{"formula": "SrCaSi", "sg": "Pnma, No. 62", "xc": "diffusion Monte Carlo on cohesion (with LDA's fixed nodes)", "cohesive energy by diffusion Monte Carlo [eV per atom]": 3.17}
{"formula": "SI2O6", "sg": "C2/c", "xc": "diffusion Monte Carlo on cohesion (with LDA's fixed nodes)", "cohesive energy by diffusion Monte Carlo [eV per atom]": 2.91}